First-principles data

PBEsol on r2SCAN geometries run on RuSi [Pm-3m], slip by 1/2[11-1] on (112) (remark: not checked against measurements) finished: γ-surface energy at the full slip vector, atoms relaxed only perpendicular to the slip plane = 1862 mJ/m²
PBEsol on r2SCAN geometries run on IrAl [Pm-3m], slip by 1/2[1-11] on (110), under 2% compressive biaxial strain in the plane (remark: not checked against measurements) finished: γ-surface energy at the full slip vector, atoms relaxed only perpendicular to the slip plane = 1198 mJ/m²
LDA on r2SCAN geometries run on RhAl [Pm-3m, no. 221], slip by 1/2[1-11] on the (110) plane, 2% biaxial tensile strain in the plane (remark: not checked against measurements) finished: γ-surface energy at the full slip vector, atoms relaxed only perpendicular to the slip plane = 1461 mJ/m²
RPBE on r2SCAN geometries run on ZrC [Fm-3m, no. 225], slip by 1/6[-1-12] on the (111) plane (remark: not checked against measurements) finished: γ-surface energy at the full slip vector, atoms relaxed only perpendicular to the slip plane = 2579 mJ/m²
LDA on r2SCAN geometries run on CuAu [P4/mmm], slip by 1/6[11-2] on (111) (remark: not checked against measurements) finished: γ-surface energy at the full slip vector, atoms relaxed only perpendicular to the slip plane = 237 mJ/m²